DFT results

PrCuAl3 (I4mm)
functional: CHGNet 0.3.0 (machine-learned potential)
atomic volume: 19 A^3/atom

orthorhombic PbCuOS (Pmmm, no. 47)
functional: LDA+U
Fermi velocity averaged over the Fermi surface: 4.705 10⁵ m/s